Crystal & Symmetry & System & Theory & Remark & Result & lab value \\
\hline
TaNb$_2$W$_2$Mo & #38 & - & PBEsol & - & density of states within about 0.4 eV of the Fermi level 0.690 states/eV per atom & - \\
La$_5$Rh$_2$Bi & #69 & Pb atom occupying a Bi lattice site, site fraction 1/4 & PET-MAD-S 1.6+D3(BJ) (machine-learned potential) & doubtful & substitution energy 0.60 eV & - \\
In$_2$GaAl$_3$P$_6$ & #156 & Hf atom occupying an In lattice site (site 1 of 2), site fraction 1/6 & HSE06 & doubtful: the moment doesn't fit the electron count, so bands are partly filled on this k-mesh & calculated widest gap near the Fermi level 1.467 eV; calculated gap between filled and empty levels 0.000 eV; net spin moment of the cell 0.500 μB; largest spin moment on one atom 0.216 μB & - \\
CaRhSb$_2$ & #160 & (11$\bar{2}$0)-oriented surface, thickness t = 6.4 Å & HSE06 & - & calculated band gap 0.00 eV & - \\
ordered In$_{0.2}$Ga$_{0.8}$N & #8 & Si atom occupying a Ga lattice site (site 3 of 4), site fraction 1/12 & optB88-vdW & - & calculated widest gap near the Fermi level 1.190 eV; calculated gap between filled and empty levels 0.000 eV & In0.2Ga0.8N (alloy, P63mc): band gap = 2.4 eV (film, 298 K, n-type, corrected for Fermi energy using interpolated electron mass, resonant Raman scattering) \\
Hf2Ti2BiSb & I4mm & Cd substituting for Sb, 1 in 5 & r2SCAN-L & doubtful: it includes the strain energy of another functional's geometry & substitution energy 1.93 eV & - \\
MoSeTe & - & P atom occupying a Te lattice site in a sheet, site fraction 1/12 & r²SCAN & doubtful & ionization energy 5.16 eV & - \\
A15 Nb3Al & Pm-3n & - & PBEsol+DMFT & - & largest lasting moment of a d shell in the paramagnet 0.187 μB; largest instantaneous moment of a d shell 1.744 μB & - \\
Zr3Ta5C8 & Cm & neutral O interstitial, 48-atom cell & PBEsol & - & density of states within about 0.4 eV of the Fermi level 0.273 states/eV per atom & - \\
Ca2Pt3CuGa4 & P-4m2 & Na substituting for Ca, 1 in 8 & HSE06 & - & substitution energy 1.51 eV & - \\
ordered InP$_{0.875}$As$_{0.125}$ & #47 & neutral Li interstitial, calculated in a cell of 32 atoms & N12 & - & density of states within about 0.4 eV of the Fermi level 0.436 states/eV per atom & - \\
CaMg2PAs & P3m1 & neutral Ca vacancy, 45-atom cell & HSE06 & doubtful: the moment doesn't fit the electron count, so bands are partly filled on this k-mesh & calculated widest gap near the Fermi level 2.021 eV; calculated gap between filled and empty levels 0.000 eV; net spin moment of the cell 1.25 μB; largest spin moment on one atom 0.115 μB & - \\
GaBP$_2$ & #156 & neutral vacancy on the Ga sublattice (site 2 of 2), calculated in a cell of 32 atoms & HSE06 & - & calculated gap between filled and empty levels 0.000 eV & - \\
Sr3Si5 & P31m & neutral Si vacancy (8-fold site), 48-atom cell & TASK & - & density of states within about 0.4 eV of the Fermi level 0.217 states/eV per atom & - \\
Mn$_2$Co$_3$PtNi$_2$ & #65 & - & EV93 & - & calculated band gap 0.00 eV & - \\
ZnCdHgO$_3$ & #12 & - & HSE06 & doubtful: the cell and its end members may not have kept one structure & energy of mixing from Cd2HgO3 and Zn2HgO3 in the R-3m structure 32.14 meV/atom & - \\